Computed values

elementary step Mo(NH2)F6* → MoF6* + NH2* on the Mo/N termination of β-Mo2N(001) by rev-vdW-DF2 (remark: the barrier may be too low, as DFT didn't follow the whole path) -> Mo-N bond length in the transition state (breaking bond) 2.96 Å, magnitude of the imaginary vibrational wavenumber at the saddle point, slab kept rigid 154 cm^-1, net charge on the adsorbate at the saddle point (Bader partitioning) -1.67 e, zero-point vibrational energy correction to the forward reaction barrier -0.06 eV